DFT-r2SCAN run on monoclinic La2RhGa2 (space group C2/m, No. 12) finished: average Bader volume per La atom = 24.7 Å^3, average Bader volume per Rh atom = 23.1 Å^3, average Bader volume per Ga atom = 22.4 Å^3
DFT-r2SCAN run on orthorhombic Y6MgNi2 (space group Immm, No. 71) finished: average Bader volume per Y atom = 23.4 Å^3, average Bader volume per Mg atom = 35.2 Å^3, average Bader volume per Ni atom = 28.9 Å^3
DFT-r2SCAN run on tetragonal Hf4FeCu (space group P4/mmm, No. 123) finished: average Bader volume per Hf atom = 18.0 Å^3, average Bader volume per Fe atom = 18.0 Å^3, average Bader volume per Cu atom = 18.7 Å^3
r²SCAN+rVV10 run on triclinic InGaS3 (space group P1, No. 1) finished: average Bader volume per In atom = 16.3 Å^3, average Bader volume per Ga atom = 12.7 Å^3, average Bader volume per S atom = 28.3 Å^3
DFT-r2SCAN run on Cu6GaAl3 (space group P21/m) finished: average Bader volume per Cu atom = 14.5 Å^3, average Bader volume per Ga atom = 14.1 Å^3, average Bader volume per Al atom = 8.4 Å^3
r²SCAN+rVV10 run on orthorhombic Na2BaZnSb2 (space group Pmc21, No. 26) finished: average Bader volume per Na atom = 11.3 Å^3, average Bader volume per Ba atom = 28.4 Å^3, average Bader volume per Zn atom = 20.9 Å^3, average Bader volume per Sb atom = 52.2 Å^3
DFT-r2SCAN run on Sc4FeCu3 (space group P4/mmm) finished: average Bader volume per Sc atom = 11.6 Å^3, average Bader volume per Fe atom = 22.1 Å^3, average Bader volume per Cu atom = 22.1 Å^3
DFT-r2SCAN run on tetragonal RhPt2Zn4 (space group I4/mmm, No. 139) finished: average Bader volume per Rh atom = 17.4 Å^3, average Bader volume per Pt atom = 20.3 Å^3, average Bader volume per Zn atom = 12.2 Å^3